Crystal, Space group, System, Theory, Remark, Result
monoclinic ZrO2, P21/c, "aluminum–nitrogen defect pair (Al_Zr–N_O), charge +1, spin 1/2, on the O site with 3 Zr at a mean 2.09 Å, about C1 symmetry, nucleus: O with 1 N at 1.39 Å and 3 Zr at 2.16 to 2.37 Å, 1.39 Å from the atom with the most spin", DFT-HSE06, this charge is never the stable one, p-orbital spin population in the atom's PAW sphere 0.099 electrons
a-In-Zn-O (cation ratio In:Zn = 1:3), -, "O atom (bonded to 2 In and 2 Zn at 1.96 to 2.16 Å), defect-free, quenched sample 7", LAK on r²SCAN geometries, such values missed their lab check; a learned potential made the glass, oxygen-17 quadrupolar coupling C_Q 1.57 MHz
fluorinated m-HfO2(001) (7.6 bridging F nm⁻²), -, "recoil ejection of O from the surface, kick 25° from the outward normal at a random open azimuth to the O atom, which has 2 O-Hf bonds to the surface and lies 0.21 Å below the highest atom, 1.06 nm² cell at 0 K, one trajectory after a recoil of 13.11 eV", r²SCAN molecular dynamics, -, force on O at 5.13 fs (positive back toward the surface) 5.58 eV/Å; force on O at 10.07 fs (positive back toward the surface) 6.36 eV/Å; force on O at 16.87 fs (positive back toward the surface) 3.64 eV/Å; force on O at 25.85 fs (positive back toward the surface) 2.24 eV/Å; force on O at 37.25 fs (positive back toward the surface) 1.33 eV/Å; force on O at 51.47 fs (positive back toward the surface) 0.54 eV/Å
4H-SiC, -, "carbon–vacancy defect pair (C_Si–V_Si), on the hexagonal site of Si and the quasi-cubic site of Si, net spin 0 μB at charge 0 and 1 μB at charge -1, in a metastable form at charge -1", HISS, the spin is unsure; may be a broken-symmetry spin state; this method missed its lab check, (-1/0) CTL above the VBM 2.02 eV; (-1/0) CTL below the CBM 1.66 eV
Zn2SnO4 (P4122) with 3.12% of the Zn atoms replaced by Zr (7.7×10²⁰ cm⁻³), -, "periodic array of neutral dopants, site beside 6 O, at the undoped r2SCAN lattice, site symmetry 2, no spin-orbit coupling", LAK on r²SCAN geometries, "the same calculation in HSE06 missed its lab check; another form is close in energy, and other methods may prefer it", "Burstein–Moss shift ΔEBM (undoped host, rigid bands, same electron concentration) 1.357 eV; m*_opt (undoped host, rigid bands, same electron concentration) 0.466 m₀; rigid-band unscreened plasma energy of the pristine host at equal electron density 2.14 eV"
unsupported 6-cation-layer ZrO2 (101) slab cleaved from the tetragonal P42/nmc phase, -, "indexed on a 3.6 × 3.6 × 5.2 Å cell, bare, doped with 2 Nd for Zr and 1 O vacancy per 45 Å² cell, dopants in the outermost cation layer", r²SCAN+rVV10, not checked against measurements, "mean Δ bond vector, doped vs undoped, in cation layer 1 from the dopant-side face 0.42 angstrom; mean Δ bond vector, doped vs undoped, in cation layer 2 from the dopant-side face 0.43 angstrom; mean Δ bond vector, doped vs undoped, in cation layer 3 from the dopant-side face 0.10 angstrom; mean Δ bond vector, doped vs undoped, in cation layer 4 from the dopant-side face 0.03 angstrom; mean Δ bond vector, doped vs undoped, in cation layer 5 from the dopant-side face 0.02 angstrom; mean Δ bond vector, doped vs undoped, in cation layer 6 from the dopant-side face 0.03 angstrom"
amorphous ZrSiO4, -, "one H2O molecule, at one cell's bottleneck, in a ring of 4 Zr, 2 Si and 6 O atoms, centred 2.03 Å from the nearest atom of the undisturbed glass, closest contact H to O 1.63 Å, at the transition state", r²SCAN+rVV10, "a learned potential made the glass; for the intact gas, which may also react with the glass; a lower path may be missing", q_Bader(molecule) -0.01 e; maximum intramolecular bond length d_max 0.978 angstrom; maximum displacement magnitude among the glass matrix atoms 0.46 angstrom; glass deformation energy E_def 0.97 eV
Re_6 adsorbed on a 2D h-BN monolayer, -, "lowest form found, unreacted with the surface", r²SCAN+rVV10, this method missed its lab check, "average adatom–adatom binding energy per atom of the cluster, isolated-adatom reference (positive = attractive) 4.10 eV; binding energy of one atom to the rest of the adsorbed cluster, relative to an isolated adatom (positive if bound) 6.80 eV; formation energy per metal atom (reference: bulk metal) 3.64 eV; energy released per atom on forming the adsorbed cluster from free gas-phase atoms (positive if exothermic) 4.32 eV; fragmentation energy into adsorbed clusters of 4 and 2 atoms 8.33 eV; fragmentation energy into adsorbed clusters of 3 and 3 atoms 9.55 eV"
a Ge dangling bond (backed by three Ge) near the interface of SiO2 on Ge(001), -, "0.7 Å into the Ge from interface 1, total charge 0, reaction: Ge• + HCl → Ge-Cl + H", DFT-HSE06, "one path at one site in one model; the released atom ends up bonded, not free; an end point may not be fully relaxed; the reactants have a lower arrangement; not checked against measurements", energy of the reaction-path starting point relative to the neutral dangling bond and HCl at infinite separation 0.90 eV
a-In-Ga-O (cation ratio In:Ga = 1:2), -, "O atom (bonded to 1 In and 2 Ga; 2.33 Å from the defect) at an O vacancy holding two H (charge +2; as one H on metal and a hydroxyl; the missing O was bonded to 2 In and 1 Ga; nearest metals Ga at 1.9 Å, In at 2.7 Å, Ga at 3.0 Å, Ga at 3.2 Å and In at 3.4 Å)", LAK on r²SCAN geometries, such values missed their lab check; a learned potential made the glass, oxygen-17 quadrupolar coupling C_Q 4.23 MHz
rhombohedral perovskite LaAlO3, -, nitrogen interstitial (N_i), DD-RSH-CAM, a lower state may be missing; r2SCAN misplaces the host's 4f levels; the host's gap may be too wide; this method missed its lab check, (+2/+3) CTL above the VBM 2.00 eV; (+2/+3) CTL below the CBM 4.42 eV; (0/+2) CTL above the VBM 2.55 eV; (0/+2) CTL below the CBM 3.87 eV; (-1/0) CTL above the VBM 3.52 eV; (-1/0) CTL below the CBM 2.89 eV
polar orthorhombic (Pca21) Hf0.5Zr0.5O2 with La on 6.25% of the cation sites and P on 6.25% of the cation sites, -, "stress-free, one quasi-random Hf14Zr14La2P2O64 cell", HSE06 on r²SCAN+rVV10 geometries, not checked against measurements; the polar phase is strongly distorted; a more distorted form of the stress-free polar phase is lower, computed bandgap (counting any defect levels) 5.31 eV
reaction AlH(Cp)* → Al(Cp)* + H* on Al/Cu-terminated θ-CuAl2(101), -, -, RPBE//rev-vdW-DF2, "no saddle, as the path falls straight to the products", energy barrier of the proposed pathway from the adsorbed reactant 0.23 eV
a Ga dangling bond (backed by three As) near the interface of HfO2 on GaAs(110), -, "1.0 Å into the GaAs from interface 2, the lower (110) face of GaAs against HfO2, total charge 0, reaction: Ga• + HCl → Ga-Cl + H", RPBE, one path at one site in one model; not checked against measurements, reaction energy from isolated reactants to isolated products 1.72 eV
cubic ordered In0.25Al0.75As, P-43m, "phosphorus atom occupying an indium lattice site (P_In), an ordered alloy", r²SCAN with HSE06 band edges, such peaks were too low in GaN, peak photon energy emitted if hole capture by the 0 charge state is radiative 1.05 eV
isolated Au adatom on W(110) under 3% biaxial tensile strain, -, -, DFT-PBEsol, not checked against measurements, minimum activation energy for surface diffusion by hopping 0.270 eV
Si2H6 adsorbed on Si(111)-(1×1)-Cl with monolayer Cl termination of the top Si atoms, -, "coverage 0.87 per nm², intact", r²SCAN+rVV10, "at best metastable, as a reacted form is lower in r2SCAN+rVV10", "adsorption-induced change in vacuum level, ΔE_vac 0.03 eV"
the product complex of the gas-phase abstraction Ti(N(CH3)2)2Cl2 + SiH3 → Ti(N(CH3)2)2Cl + SiH3Cl, -, doublet, ωB97X-D3(BJ), -, Ti-Cl bond length (bond that breaks during the reaction) 2.54 angstrom; MBO of the Ti–Cl bond that breaks in the reaction 0.35; Si–Cl distance (bond formed in the reaction) 2.12 angstrom; Mayer bond order (MBO) of the Si–Cl bond created during the reaction 0.91
Nb diffusion along the (10-11)[1-210] symmetric tilt grain boundary in hcp Ru, -, -, DFT-r2SCAN, this method missed its lab check, Nb_Ru–V_Ru pair migration barrier along [1-210] 1.95 eV; Nb_Ru–V_Ru pair migration barrier along [10-1-2] 2.67 eV
Pt substituting for one Si atom 5.1 Å below the Si-terminated (021) surface of TiSi2 in the C49 structure, -, axes a < c < b, r²SCAN+rVV10 on rescaled rev-vdW-DF2 geometries, the same calculation in rev-vdW-DF2 missed its lab check on pure metals; the real surface would probably be partly covered by its own adatoms, energy to replace one silicon atom with platinum using the elemental solids as reservoirs -0.30 eV
interstitial O near the interface of SiO2 with the ±c faces of 4H-SiC, -, "2.2 Å into the 4H-SiC from interface 2, the C face, (000-1), of 4H-SiC against SiO2, bonded to 3 Si at charge +2, bonded to 1 C + 2 Si at charge -2, Fermi level at the VBM of 4H-SiC, against O2 molecules", DFT-r2SCAN, one site in one model; includes a wider rearrangement of the stack; the defect moves or rebonds away from this site; its depth differs with its charge; not checked against measurements, formation energy of the defect with charge q = +2 -2.17 eV
an O vacancy with added 2 H near the interface of HfO2/SiO2 on Si(001), -, "0.1 Å into the amorphous SiO2 from interface 1, the upper (001) face of Si against SiO2", HISS, one site in one model; not checked against measurements, "passivation energy gain relative to 2 free H atoms (positive = bound), for charge 0 both with and without the added atoms 4.77 eV; binding energy vs. 2 free H atoms (bound if > 0), Fermi energy at the valence-band maximum of Si 4.77 eV; energy to remove 2 H atoms to the free-atom limit, Fermi level at the Si midgap 4.77 eV; binding energy of 2 H atoms with respect to free atoms, positive for bound, Fermi level at the Si conduction-band edge 4.77 eV"
α-cristobalite SiO2(101) with 4.9 single silanols per nm², -, "reaction O-Si(SiCl3)Cl2* + H2O2 → O-Si(SiCl3)Cl(OOH)* + HCl (co-reactant's ligand exchange; following O-H* + Si2Cl6 → O-Si(SiCl3)Cl2* + HCl; the grafted Si is bonded to one O of the surface; SiCl3 = trichlorosilyl), 1.63 nm² cell", rev-vdW-DF2//r²SCAN+rVV10, not checked against measurements, energy change on reactant adsorption (adsorbed minus separated) -0.63 eV; reaction energy from separated reactants to separated products -0.05 eV; overall reaction energy at the most favourable site found (isolated reactants → isolated products) -0.25 eV; E(adsorbed products before desorption) − E(separated reactants) -0.44 eV; desorption energy E_des of the gaseous product 0.39 eV
"O-terminated TiN(111) (1 ML of O on the sites of the next N layer, with H on one third of the O atoms)", -, "surface O atom (bonded to 3 Ti, and to Hf of the adsorbate; 0.2 Å above the adsorbate-free surface's top heavy atom) beside reacted Hf(NEtMe)4 (turned into C12H35HfN4 (with H3 from the slab, on O)), coverage 0.62 per nm²", r²SCAN ΔSCF on r²SCAN+rVV10 geometries, "its lab check passed, but had no case like this; an idealized termination; other products may be lower; the hole is probably overscreened in this small cell", O 1s core-level binding energy relative to EF (calibrated against one experimental peak) 531.34 eV
(001)-oriented polar orthorhombic Hf0.5Zr0.5O2 (space group Pca2_1) between short-circuited (110)-oriented tungsten electrodes, -, "8 cation planes thick, ordered alloy, bcc W strained to fit the film, abrupt single-domain model, polarization counted from cubic fluorite, with Ta in place of all the outermost cations and 1/2 O added for each outermost cation at its top interface, polarized away from the top interface", TASK on r²SCAN+rVV10 geometries, not checked against measurements, out-of-plane internal field E_int in the film (positive if parallel to the polarization) -0.1 MV/cm
a free-standing (101) film of 6 cation layers cut from tetragonal (P42/nmc) ZrO2, -, "indexed on a 3.6 × 3.6 × 5.2 Å cell, bare, doped with 2 In for Zr and 1 O vacancy per 45 Å² cell, dopants in the outermost cation layer", r²SCAN+rVV10, this method missed its lab check; the doped film is only metastable with the dopants in the middle; includes a rearrangement of a face with the dopants in the middle, "segregation energy of In from the film's middle, negative if favorable -0.578 eV per In"
GaN (0001) slab carrying 0.75 F per top Ga, -, "ligand transfer F* + SiCl4 → Cl* + SiFCl3, which hands Cl to a top Ga atom (originally bonded to 3 N and 3 F), 1.40 nm² cell", RPBE//r²SCAN+rVV10, not checked against measurements; the polar slab has an unscreened field, "energy of adsorption before the reaction step (negative if bound) 0.75 eV; net reaction energy including product desorption, relative to the separated reactants, for the lowest-energy surface form found -0.77 eV"
a-Ga-Zn-O (cation ratio Ga:Zn = 1:2), -, "O atom (neighbours Ga at 1.94 Å (which has 4 O), Zn at 1.99 Å (4 O), Zn at 2.04 Å (3 O), Ga at 2.10 Å (5 O); 2.61 Å from the defect) at interstitial H (charge -1; as H on metal; nearest metals Zn at 1.6 Å, Zn at 1.7 Å, Ga at 2.5 Å, Zn at 2.9 Å and Zn at 2.9 Å)", DFT-r2SCAN, "not checked against measurements; a learned potential made the glass; usually not the lowest form at this charge; includes a lasting rearrangement of the glass; without the cell's charged background, about 0.2 eV higher per unit of positive charge; with the core hole its sign may differ", initial-state contribution to the O 1s binding energy shift from the average over O atoms in the defect-free film 0.47 eV; initial-state O 1s core-level shift (CLS) from the same atom's binding energy in the pristine structure 0.73 eV
Mo(NH3)P* → MoP* + NH3* on the Mo/N-terminated β-Mo2N(001) surface, -, -, RPBE//rev-vdW-DF2, -, activation barrier relative to the adsorbed reactant 0.97 eV
"loss of one O atom from adsorbed HCHO to the Ir(111) surface, leaving CH2* and O*, at a chlorine precoverage of 7.8 atoms per nm²", -, 1.03 nm² cell, RPBE//rev-vdW-DF2, "the layer rearranges into a higher form than its reference, and a lower one may exist; the barrier may be too high, as the path starts above the reactants' lowest state; the search may have missed a lower arrangement of the layer; a lower path, on which other bonds change too, may exist", reverse barrier referenced to the products adsorbed separately 1.48 eV
ligand-exchange pathway from Ti(CH3)Cl3 + AlI3 to Ti(CH3)Cl2I + AlClI2 in the gas phase, -, -, collision-limit rate theory on r²SCAN-D4//ωB97X-D3(BJ), "not checked against measurements; no saddle was found, and the real rate may be far lower", upper-bound log₁₀[k∞(100 °C)/(cm³ molec⁻¹ s⁻¹)] -9.8; upper-bound log₁₀[k∞(200 °C)/(cm³ molec⁻¹ s⁻¹)] -9.7; upper-bound log₁₀[k∞(300 °C)/(cm³ molec⁻¹ s⁻¹)] -9.7; upper-bound log₁₀[k∞(400 °C)/(cm³ molec⁻¹ s⁻¹)] -9.6
monoclinic Ga2O3, -, "titanium atom occupying a gallium lattice site (Ti_Ga), charge 0, spin 1/2, on the Ga site with 6 O at a mean 2.00 Å, about Cs symmetry, nucleus: Ga with 4 O at 1.82 to 1.86 Å, 3.32 Å from the atom with the most spin, mean of 2 alike", DD-PBE0 on HSE06 geometries, -, ⁶⁹Ga quadrupolar coupling constant CQ 14.7 MHz; atomic spin population (Voronoi partitioning) 0.003 electrons